Computed values

With rev-vdW-DF2, we obtain for the elementary step TiI4(ads) + Al(ads) → TiI3(ads) + AlI(ads) on Al-terminated Al3Ti(110) at a precoverage of 17.1 Al nm⁻² (1.4 nm² cell) (remark: this method missed its lab check on clean surfaces' barriers; an adsorbed state may be short-lived; it may split as it lands; the surface itself rearranges; the layer rearranges into a higher form than its reference, and a lower one may exist; only an estimate, as no saddle converged) an activation barrier from the separately adsorbed reactants of 0.03 eV.